Computed values

| formula | space group | case | functional | remark | result |
|---|---|---|---|---|---|
| beta-Si$_{3}$N$_{4}$ | - | ($\mathrm{Ti_{Si}}$–$\mathrm{H_{i}}$) defect complex, charge +1, atom: Ti with 4 N at 1.85 to 2.00 Å and 1 H at 2.27 Å, part of the defect | HSE06 ΔSCF on r2SCAN geometries | such values missed their lab check, which had only other elements | core-level Ti 2p binding-energy shift (relative to Ti on Si's site at charge 0) 0.77 eV |
| TiN(001)–amorphous HfO$_{2}$–TiN(001) junction with O added at an areal density of 5.2 nm⁻² | - | Ti atom (bonded to 5 N at 1.96 to 2.13 Å and 1 O at 2.24 Å; bonded to the added O; 2.0 Å into the electrode from the electrode's outer plane) at O on N's site (4.3 Å into the electrode from the electrode's outer plane) in a stack | r2SCAN ΔSCF | atoms' shifts narrowly missed their lab check; one small model of the interface; the stack has a lower, rebuilt form | core-level Ti 2p binding-energy shift (relative to the same atom without the defect) 0.16 eV |
| orthorhombic Hf0.5Zr0.5O2 between TiN(111) electrodes with 5.6 more O per nm² | - | Ti atom (bonded to 3 N at 1.98 to 2.09 Å, 2 O at 2.17 to 2.18 Å and 1 Cl at 2.43 Å; bonded to the added Cl; in the electrode's outer plane that the polarization points away from) at Cl on O's site (1.6 Å into the orthorhombic Hf0.5Zr0.5O2 from the electrode's outer plane that the polarization points away from) in a stack | r2SCAN ΔSCF | atoms' shifts narrowly missed their lab check; one small model of the interface; the oxide has a head-to-head domain wall | core-level Ti 2p binding-energy shift (relative to the same atom without the defect) -0.41 eV |
| metal-insulator-metal stack of amorphous HfO$_{2}$ and amorphous SiO$_{2}$ with TiN(001) electrodes (oxygen excess of 1.7 nm⁻²) | - | Ti atom (bonded to 6 N at 1.88 to 2.41 Å; bonded to the added N; 0.3 Å outside the electrode's outer plane against the amorphous HfO2) at interstitial N (2.1 Å into the amorphous HfO2 from the electrode's outer plane) in a stack | r2SCAN ΔSCF | atoms' shifts narrowly missed their lab check; one small model of the interface; includes a wider rearrangement of the stack | core-level Ti 2p binding-energy shift (relative to the same atom without the defect) 0.68 eV |
| tetragonal TiSrO$_{3}$ | I4/mcm | $\mathrm{Zn_{Ti}}$, charge -2, atom: Ti with 6 O at 1.83 to 2.03 Å, 3.9 Å from the defect | HSE06 ΔSCF on r2SCAN geometries | such values missed their lab check, which had only other elements | core-level Ti 2p binding-energy shift (relative to the perfect crystal) -0.26 eV |
| anatase TiO$_{2}$ | - | ($\mathrm{F_{O}}$–$\mathrm{N_{O}}$) defect complex, charge 0, atom: Ti with 4 O at 1.82 to 2.09 Å, 1 N at 1.91 Å and 1 F at 2.08 Å, 1.9 Å from the defect | HSE06 ΔSCF on r2SCAN geometries | such values missed their lab check, which had only other elements | core-level Ti 2p binding-energy shift (relative to the perfect crystal) -0.83 eV |
| m-ZrO$_{2}$(010) with TiN(001) top and bottom electrodes and 5.5 additional O atoms per nm² | - | Ti atom (bonded to 3 O at 1.78 to 2.32 Å and 2 N at 1.94 to 2.05 Å; 1.7 Å from the defect's centre; 0.8 Å outside the electrode's outer plane) at a Ti vacancy (in the electrode's outer plane) in a stack | LAK ΔSCF on r2SCAN geometries | atoms' shifts narrowly missed their lab check; one small model of the interface; includes a wider rearrangement of the stack; atoms move off their sites | core-level Ti 2p binding-energy shift (relative to the same atom without the defect) 0.50 eV |
| Ti$_{3}$AlC(001)/m-HfO$_{2}$(001)/Ti$_{3}$AlC(001) stack | - | Ti atom (bonded to 1 C at 2.13 Å, 1 O at 2.41 Å and 4 Al at 2.76 to 3.10 Å; bonded to the added O; in the electrode's outer plane) at interstitial O (2.1 Å into the monoclinic HfO2(001) from the electrode's outer plane) in a stack | LAK ΔSCF on r2SCAN geometries | atoms' shifts narrowly missed their lab check; one small model of the interface; includes a wider rearrangement of the stack; the stack's own moments are left out | core-level Ti 2p binding-energy shift (relative to the same atom without the defect) -0.02 eV |
| wurtzite AlN | P63mc | Ti on Al's site next to interstitial H, charge 0, atom: Ti with 1 H at 1.72 Å and 4 N at 1.94 to 2.05 Å, part of the defect | r2SCAN ΔSCF | such values missed their lab check, which had only other elements | core-level Ti 2p binding-energy shift (relative to Ti on Al's site at charge +1) -0.83 eV; initial-state part of the Ti 2p shift (relative to Ti on Al's site at charge +1) -0.76 eV; final-state (screening) part of the Ti 2p shift (relative to Ti on Al's site at charge +1) -0.07 eV |
| TiN(001)–amorphous Al$_{2}$O$_{3}$–TiN(001) junction with O added at an areal density of 5.2 nm⁻² | - | Ti atom (bonded to 5 N at 1.93 to 2.15 Å; 2.2 Å from the defect's centre; 0.3 Å into the electrode from the electrode's outer plane) at an O vacancy (1.9 Å into the amorphous Al2O3 from the electrode's outer plane) in a stack | LAK ΔSCF on r2SCAN geometries | atoms' shifts narrowly missed their lab check; one small model of the interface; the stack has a lower, rebuilt form | core-level Ti 2p binding-energy shift (relative to the same atom without the defect) -0.60 eV |